{"formula": "TiRuSi", "sg": "Pnma", "xc": "HSE12s", "remark": "doubtful: the average over energy may be far from the value at the Fermi level itself, and can even change the other way", "density of states N(E) averaged over approximately EF ± 0.4 eV [states/eV per atom]": 0.189}
{"formula": "Ga3Al3P4As2", "sg": "P3m1", "xc": "HLE17", "conduction-band effective mass [m₀]": 0.15}
{"formula": "LuNi2", "sg": "Fd-3m", "case": "on the lattice of ScNi2", "xc": "LAK", "magnetic moment [Bohr magnetons per atom]": 0.00}
{"formula": "SbAsSe4", "sg": "P-1", "xc": "vdW-DF-C09", "conduction-band effective mass [m₀]": 0.45}